B2GP-PLYP-D3(BJ)//ωB97X-D3(BJ) run on gas-phase dissociation P(OEt)2 → P(OEt) + OEt (remark: not checked against measurements; a structure keeps a stray imaginary mode) finished: bond cleavage energy at 0 K = 3.54 eV
B2GP-PLYP-D3(BJ)//ωB97X-D3(BJ) run on vapor-phase Re(OH) splitting into one rhenium atom and OH (remark: not checked against measurements; includes a large, rough spin-orbit shift) finished: bond cleavage energy at 0 K = 3.56 eV
PBE0-D3(BJ)//ωB97X-D3(BJ) run on the gas-phase dissociation MoF5(OH) → MoF5 + OH (remark: not checked against measurements) finished: bond cleavage energy at 0 K = 2.73 eV
r2SCAN-D4//ωB97X-D3(BJ) run on gas-phase dissociation WCpH2 → WCpH + H (remark: not checked against measurements; a ground state's spin is unsure) finished: bond cleavage energy at 0 K = 3.00 eV
CCSD(T)//ωB97X-D3(BJ) run on Pt + O dissociation channel of the isolated PtO molecule (remark: not checked against measurements; some of this molecule's thresholds have a large triples correction; includes a large, rough spin-orbit shift; a ground state's spin is unsure) finished: bond cleavage energy at 0 K = 4.04 eV
r2SCAN-D4//ωB97X-D3(BJ) run on loss of CO from W(CO)(NO) to give W(NO) in the gas phase (remark: not checked against measurements; a ground state's spin is unsure) finished: bond cleavage energy at 0 K = 1.95 eV
ωB97M-V//ωB97X-D3(BJ) run on loss of OH from HfCl(OH) to give HfCl in the gas phase (remark: not checked against measurements; the spin-orbit correction may lower a closed shell slightly too much) finished: bond cleavage energy at 0 K = 5.76 eV
CCSD(T)//ωB97X-D3(BJ) run on vapor-phase Ru(NH2) splitting into one ruthenium atom and NH2 (remark: not checked against measurements; an atom's spin-orbit lowering may be too small) finished: bond cleavage energy at 0 K = 2.65 eV